Simulation summary

## Ti2SiGeO8 (Imm2), -3% biaxial strain in the (001) plane, other dimensions held
PBEsol results
energy relative to the unstrained cell: 29.42 meV/atom
mean in-plane stress, positive in tension: -18.00 GPa

## La2S2Se (P-3m1, no. 164)
r2SCAN+D3(BJ) results
mean electron effective mass: 0.73 m_e

## CuIn2SnO6 (P-6m2, no. 187)
r2SCAN+rVV10 results
density of states within about 0.2 eV of the Fermi level: 0.098 states/eV per atom
spin polarisation near the Fermi level: -49.73 %
largest spin moment on one atom: 0.708 μB

## PtTe2, sheet, +0.75% uniaxial strain along a shortest lattice vector
PBE+SOC results
remark: doubtful
mean electron effective mass: 0.21 m_e